Q: What does r²SCAN give for Pd13Au3 (No. 38)?
A: The crystal density is 13.26 g/cm^3, the energy above the convex hull of competing phases is 11 meV/atom, the cohesive energy E_c is 3.99 eV atom⁻¹ and the total density of states (TDOS) at E_F is 1.27 per eV per atom.

Q: What does r²SCAN give for KNbF6 (No. 132)?
A: The crystal density is 3.05 g/cm^3, the energy above the convex hull of competing phases is -36 meV/atom and the cohesive energy E_c is 4.97 eV atom⁻¹.

Task: estimate the r²SCAN result for B1 MgSe.
Answer: crystal density 4.18 g/cm^3, energy above the convex hull of competing phases 11 meV/atom and cohesive energy E_c 3.58 eV atom⁻¹
When it is measured, the density is 4.2 g/cm³ (rock salt). When MgSe (phase not stated) is measured, the cohesive energy is 662 kJ/mol (heats of formation).

Q: What does r²SCAN give for Ca3AlSi3 (No. 44)?
A: The crystal density is 2.36 g/cm^3, the energy above the convex hull of competing phases is 23 meV/atom, the cohesive energy E_c is 3.93 eV atom⁻¹ and the total density of states (TDOS) at E_F is 0.42 per eV per atom.